Formula & Symmetry & System & Method & Work function φ [eV] \\
\hline
Pb2IrLa5 & Pbam & (010) slab & r²SCAN+rVV10 & 2.87 \\
AlY2Te & Cmcm & (010) slab & r²SCAN+rVV10 & 3.62 \\
Al7MgLa2 & P-4m2 & (110) slab & r²SCAN+rVV10 & 3.91 \\
Ni5B3 & I4/mcm & (101) surface, no spin & r2SCAN & 5.06 \\
BaSi2 & I41/amd & (213) surface & r2SCAN & 2.82 \\
ThTe & Pm-3m & (210) surface & r²SCAN+rVV10 & 3.42 \\
V5Nb3 & Cmmm & (010) slab & r2SCAN & 4.66 \\
Ni9Mg2Pr & R-3m & (01-15) slab & r2SCAN & 3.71 \\